Calculated properties

When an Ir substitutional on Ga in CuAu-I ordered InGaAs2 (P-4m2, no. 115) (spin magnetic moments of 0 and 1 μB in charge states +2 and +1, respectively) is calculated with r2SCAN (remark: one charge would lose its carrier to a band; such values missed their lab check), the Franck–Condon relaxation energy in charge state +2 after a vertical transition from charge state +1 is 0.11 eV, the Huang–Rhys S of the final charge state +2 after a vertical transition at the geometry of charge state +1 is 9.4, the energy of the effective phonon mode at charge +2, 1D configuration coordinate for the +2/+1 transition is 11 meV, the Franck–Condon relaxation energy in charge state +1 after a vertical transition from charge state +2 is 0.12 eV, the Huang–Rhys S of the final charge state +1 after a vertical transition at the geometry of charge state +2 is 9.6 and the energy of the effective phonon mode at charge +1, 1D configuration coordinate for the +2/+1 transition is 11 meV. We ran RPBE on r2SCAN geometries on Ge on Ru's site at the antiphase boundary on (112) in RuAl (Pm-3m) (with a shift of 1/2[11-1], after sliding sideways from the ideal structure) (remark: not checked against measurements; may be too low, as whole planes slid) and found that its segregation energy at the site closest to the fault plane (negative = bound) is -0.794 eV. We ran RPBE ΔSCF on r2SCAN+rVV10 geometries on a C atom (in C7H18NSi, which has no bond to the surface; bonded to 3 H and Si; C-Si 1.85 Å; one of 2 alike) of reacted trimethyl(pyrrolidino)silane (turned into C7H18NSi (with H from the slab, with no bond to the surface)) on TiN(111) with a complete O monolayer at the would-be N positions and 1/3 ML of H bound to O (θ = 1.08 nm⁻²) (remark: not checked against measurements; an idealized termination; other products may be lower; the hole is probably overscreened in this small cell; a charge-transfer final state, so the main line may lie higher) and found that its core-level C 1s binding-energy shift (relative to C bonded to 3 H and Si in gaseous SiMe3(NC4H8), after adding the adsorbate-free surface's work function) is -0.46 eV. We ran HSE06-D3(BJ)//r2SCAN+rVV10 on the hydroxylated (-111) surface of monoclinic ZrO2, with 4.5 bridging OH groups per nm² (supercell area of 1.33 nm²) and found that its HOMO level of the slab relative to vacuum is -7.22 eV and its E_LUMO of the slab relative to E_vac is -1.67 eV. When a Si atom (in ClSi; bonded to Cl, and to Ni and 2 Si of the surface) of reacted SiCl2 (split into ClSi (on Ni and Si) and Cl (on Si)) on pristine (010) facet of Pnma NiSi (smallest lattice constant b) (θ = 0.89 nm⁻²) is calculated with r2SCAN on r2SCAN+rVV10 geometries (remark: the thin slab distorts; the surface is metastable, as it has a lower form; other products may be lower), the atoms-in-molecules (AIM) charge on Si in the ground state is 0.88 e, the final-state Bader charge of Si, including the core-hole charge is -0.11 e and the gain in QTAIM electron population of the adsorbate due to the core hole (exaggerates the charge transfer) is 1.77. When an O atom (bonded to 1 In and 3 Zn; 2.65 Å from the defect) at interstitial H (charge -1; as H on metal; nearest metals In at 1.9 Å, In at 1.9 Å, Ga at 2.7 Å, Zn at 3.0 Å and Zn at 3.0 Å) in amorphous In-Ga-Zn oxide (In:Ga:Zn = 3:1:1) is calculated with LAK on r2SCAN geometries (remark: such values missed their lab check; a learned potential made the glass; usually not the lowest form at this charge; includes a lasting rearrangement of the glass), the electric quadrupole coupling constant C_Q of the O-17 nucleus is 2.58 MHz. We ran r2SCAN on an O atom (bonded to 1 In, 1 Ga and 2 Zn; 2.99 Å from the defect) at interstitial H (charge -1; as a hydroxyl; nearest metals Zn at 2.5 Å, Zn at 2.5 Å, Zn at 2.7 Å, Zn at 3.2 Å and Zn at 3.6 Å) in low-density a-InGaZnO4 model with ρ = 5.53 g·cm⁻³ (remark: such values missed their lab check; a learned potential made the glass; it may ionize in a larger cell; metals trap two of the electrons, and in HSE06 such forms are almost never as stable as charge +1; includes a lasting rearrangement of the glass) and found that its electric quadrupole coupling constant C_Q of the O-17 nucleus is -2.61 MHz and its asymmetry η_Q of the quadrupole coupling tensor is 0.82. We ran r2SCAN ΔSCF on the nearest metal to an H on metal at interstitial H (charge -1) in indium gallium oxide (amorphous, 1 In per 1 Ga) (remark: not checked against measurements; a learned potential made the glass; without the cell's charged background, about 0.2 eV higher per unit of positive charge; some sites include a lasting rearrangement of the glass; most sites probably have a lower form) and found that its average Ga 2p binding energy shift for 10 sites occupied by Ga, with respect to the Ga average in the defect-free film is -0.31 eV, its Ga 2p CLS (min. of 10 Ga sites, site BE minus average Ga BE in the defect-free film) is -0.63 eV, its Ga 2p BE shift vs. the defect-free film's Ga mean (highest of 10 sites occupied by Ga) is -0.08 eV, its ΔBE(Ga 2p) vs. the defect-free film's Ga mean, avg. of the 4 sites bonded to 3 O + 1 H is -0.21 eV, its ΔBE(Ga 2p) vs. the defect-free film's Ga mean, avg. of the 5 sites bonded to 4 O + 1 H is -0.37 eV and its average In 3d binding energy shift for 6 sites occupied by In, with respect to the In average in the defect-free film is -0.24 eV. We ran one-shot HSE06 on r2SCAN+rVV10 orbitals and geometries on an isolated slab with 5 metal-atom layers built from bulk ferroelectric Pca21 Hf0.5Zr0.5O2 in the (111) orientation (polarization along the c axis, alternating Hf/Zr layers, OH⁻ added to the positive side and H⁺ to the negative side, 2 of each per 45 Å² surface cell) (remark: not checked against measurements; includes the effect of the field from its faces' net charge; it may have no barrier to the lower form; only metastable) and found that its surface excess energy per unit area relative to the parent crystal and gaseous H2O at 0 K, averaged over both sides is 0.799 J/m², its energy with respect to the bulk monoclinic (P21/c) phase and isolated H2O at 0 K is 292.4 meV per cation and its E_ads per charge pair put on the faces of the bare film by taking up H2O (negative if favourable) is -1.407 eV. When Ag adatom on a free-standing 1H-TaS2 monolayer with a V_S2 column vacancy (top and bottom S of the same column missing) is calculated with r2SCAN+rVV10 on rev-vdW-DF2 geometries (remark: this method missed its lab check; noisy, as this method makes the sheet falsely magnetic), the adsorption energy at the most stable site, relative to the isolated atom (positive = bound) is 3.26 eV, the transition-state energy for penetration relative to the free atom is -1.51 eV, the ΔE_min (ref. adatom on pristine sheet) is -1.19 eV and the saddle-point energy for permeation through the sheet, relative to an adatom on the pristine sheet is 0.56 eV. When the reaction Hf(NO3)4 → HfN4O12* (with its ring open) on bare (0001) face of cobalt (supercell area of 0.84 nm²) is calculated with optB88-vdW//r2SCAN+rVV10 (remark: r2SCAN+rVV10 missed its lab check on barriers; a lower path may exist; a lower, reacted state exists), the transition-state energy relative to the adsorbed state is -0.02 eV. We ran ωB97M-V//r2SCAN+rVV10 on trichloro(cyclopentadienyl)hafnium adsorbed on a full inhibitor layer of acetylacetone (enol) (bound by Hacac + NH2* → C5H7O2* + NH3; 3.4 per nm²) on NH2/NH-terminated amorphous Si3N4 (4.3 NH2/nm², 4.3 NH/nm²) (supercell area of 1.16 nm²) (remark: not checked against measurements; one patch of a glass that a learned potential made; the slab has a lower form) and found that its non-dissociative adsorption energy (negative if bound) is -1.18 eV.